{"compound": "BePb3S4", "space_group": "I-42m", "method": "PET-OMAD-S (machine-learned potential)", "formation energy [eV per atom]": -0.43}
{"compound": "BaSrTiS4", "space_group": "P2_1/m", "method": "PET-MAD-S 1.6 (machine-learned potential)", "formation energy [eV per atom]": -2.14}
{"compound": "Mg2MoN3", "space_group": "C2/c", "method": "DFT-r2SCAN", "formation energy [eV per atom]": -0.91}
{"compound": "ZrPtSb", "space_group": "Pnma", "method": "DFT-HSE06", "density of states within about 0.4 eV of the Fermi energy [states/eV per atom]": 0.393}